Calculated properties

crystal  symmetry  system  theory  remark  result
Ga6AlAs6Sb  R3m  -3% biaxial strain in the (11-20) plane  DFT-r2SCAN  -  energy relative to the unstrained cell 21.54 meV/atom; mean in-plane stress, positive in tension -4.915 GPa
Sc3CuSiS7  P63  +3.38% shear strain between [1-100] and [11-20]  DFT-PBEsol  -  energy relative to the unstrained cell 2.709 meV/atom; shear stress 1.448 GPa
FePt3Ni8  P2/m  +1.5% biaxial strain in the (100) plane  EAM (force field)  -  energy relative to the unstrained cell 3.575 meV/atom; mean in-plane stress, positive in tension 3.180 GPa
YMn2SnSi  I4mm, tetragonal  -1% axial strain in the [110] direction  PET-OMat-S (machine-learned potential)  -  energy relative to the unstrained cell 0.864 meV/atom; uniaxial stress, positive in tension -1.569 GPa
ZrTaNi2Ge4  P4mm, tetragonal  strained +3.6% in shear between [001] and [100]  PET-OMat-S (machine-learned potential)  -  energy relative to the unstrained cell 5.641 meV/atom; shear stress 3.237 GPa
inverse perovskite Ti3InN  -  -1% (001) biaxial strain  DFT-PBEsol  -  energy relative to the unstrained cell 0.255 meV/atom; mean in-plane stress, positive in tension -1.045 GPa
Mg3Sn3Se2Te4  C2/m  +2% uniaxial strain along [001]  SOGGA11  -  energy relative to the unstrained cell 1.527 meV/atom; uniaxial stress, positive in tension 0.961 GPa
MgGeN2 (magnesium germanium nitride)  R-3m, rhombohedral  +1% axial strain in the [1-100] direction  DFT (LDA)  -  energy relative to the unstrained cell 1.150 meV/atom; uniaxial stress, positive in tension 4.061 GPa
CsPbBr3 (cesium lead tribromide)  Cmcm, orthorhombic  +2% axial strain in the [100] direction  DFT-r2SCAN  -  energy relative to the unstrained cell 0.942 meV/atom; uniaxial stress, positive in tension 0.410 GPa
Sn2WMoS8  P3m1, trigonal  -0.5% axial strain in the [1-100] direction  MACE-MPA-0+D3(BJ) (machine-learned potential)  doubtful  energy relative to the unstrained cell 0.252 meV/atom; uniaxial stress, positive in tension -0.797 GPa
MnFe5Pd2  Pmmm  +2% biaxial strain in the (001) plane  SevenNet-0 (machine-learned potential)  doubtful: it relaxed to a cell whose proportions differ from the given one's by over 8%  energy relative to the unstrained cell 3.730 meV/atom; mean in-plane stress, positive in tension 2.229 GPa
AgGaS2  P3m1  +1.5% uniaxial strain along [11-20]  DFT-r2SCAN  -  energy relative to the unstrained cell 0.737 meV/atom; uniaxial stress, positive in tension 0.838 GPa
TiVN2  R-3m, rhombohedral  -0.75% (0001) biaxial strain  PET-OMat-S (machine-learned potential)  -  energy relative to the unstrained cell 1.584 meV/atom; mean in-plane stress, positive in tension -3.643 GPa
InGa7Se5S3  P3m1, trigonal  -1.5% (0001) biaxial strain  PET-MAD-S 1.6+D3(BJ) (machine-learned potential)  -  energy relative to the unstrained cell 4.341 meV/atom; mean in-plane stress, positive in tension -2.011 GPa
η-AuSn4  Ccce, orthorhombic  +2.4% axial strain in the [100] direction  DFT-r2SCAN  doubtful  energy relative to the unstrained cell 2.592 meV/atom
Ga5Al2P4Sb3  R3m, rhombohedral  +1.2% (10-10) biaxial strain  DFT-r2SCAN  -  energy relative to the unstrained cell 2.793 meV/atom; mean in-plane stress, positive in tension 1.659 GPa
Mg4IrPtAl2  P-6m2, hexagonal  +1% (0001) biaxial strain  SCAN+rVV10  doubtful  energy relative to the unstrained cell 2.790 meV/atom
LiNbO3-type zinc metagermanate  -  -2.4% (11-20) biaxial strain  PET-OMat-S (machine-learned potential)  -  energy relative to the unstrained cell 12.36 meV/atom; mean in-plane stress, positive in tension -8.822 GPa
Cr5Ir  P4/mmm  -1.5% biaxial strain in the (001) plane  MACE-MPA-0 (machine-learned potential)  -  energy relative to the unstrained cell 4.260 meV/atom; mean in-plane stress, positive in tension -3.590 GPa
In4BAs3Sb2  Cm, monoclinic  +1% (001) biaxial strain  SG4  -  energy relative to the unstrained cell 1.535 meV/atom; mean in-plane stress, positive in tension 0.943 GPa
Pb2ZrO2Se2  I4/mmm, tetragonal  +3% strain along [110], no Poisson relaxation  PET-OMAD-S (machine-learned potential)  -  energy relative to the unstrained cell 11.63 meV/atom; uniaxial stress, positive in tension 5.958 GPa
Li6PO5I  F-43m  +2% biaxial strain in the (001) plane  DFT-PBEsol  -  energy relative to the unstrained cell 3.072 meV/atom; mean in-plane stress, positive in tension 2.163 GPa
CuNbO3  P21/c  -2% biaxial strain in the (001) plane  MACE-MPA-0+D3(BJ) (machine-learned potential)  -  energy relative to the unstrained cell 6.605 meV/atom; mean in-plane stress, positive in tension -4.650 GPa
Ba2ZnF6  I4/mmm, tetragonal  -1% (110) biaxial strain  PET-OMAD-S+D3(BJ) (machine-learned potential)  -  energy relative to the unstrained cell 0.834 meV/atom; mean in-plane stress, positive in tension -0.916 GPa